Calculated properties

We ran rVV10 on Mg substituting for Bi in HBiSe2O6 [Cmc21] (1 in 4) and found that its lattice constant a is 5.666 Å, its lattice constant b is 6.970 Å, its lattice constant c is 17.03 Å, its mean distance from the doped site to its 5 nearest neighbours is 2.067 Å and its change in volume per atom is -2.410 %.
We ran r2SCAN on tetragonal Zr4RuRh [P4/mmm, no. 123] and found that its lattice constant a is 3.296 Å, its lattice constant c is 10.57 Å, its density is 8.228 g/cm³, its mean distance to the nearest neighbour is 2.839 Å and its shortest distance between two atoms is 2.833 Å.
We ran PBEsol on a Ru_Fe center (next to 8 Al) in orthorhombic Fe4GaAl3 [Pmmm, no. 47] (1 in every 16 substituted) and found that its lattice constant a is 2.869 Å, its lattice constant b is 4.032 Å, its lattice constant c is 8.070 Å, its mean distance from the doped site to its 8 nearest neighbours is 2.497 Å and its change in volume per atom is 1.136 %.
We ran HSE06 on Sr substituting for K in K3B6O10Br [R3m] (1 in 6) and found that its lattice constant a is 10.16 Å, its lattice constant c is 8.803 Å, its mean distance from the doped site to its 6 nearest neighbours is 2.709 Å and its change in volume per atom is -1.526 %.